Calculated properties

Q: What does ωB97X-D3(BJ) give for gaseous LaCl3(AsH3)⁻ (doublet, anion of: (arsine)trichlorolanthanum)?
A: The La(center)–Cl(ligand) distance is 2.695 Å, the distance between the lanthanum and arsenic atoms is 3.096 Å, the smallest ∠(As–La–Cl) is 74 degrees, the maximum bond angle θ(As-La-Cl) is 162 degrees, the smallest chlorine–lanthanum–chlorine angle is 113 degrees and the max. bond angle Cl-La-Cl is 118 degrees.

Task: estimate the PBE0-D3(BJ) result for gaseous LaCl2(NiPr2).
Answer: La-Cl bond distance, center to ligand 2.633 Å, La-N bond distance, center to ligand 2.221 Å, intrinsic atomic orbital (IAO) charge of the central La atom 1.15 e and QTAIM charge on the central La 2.07 e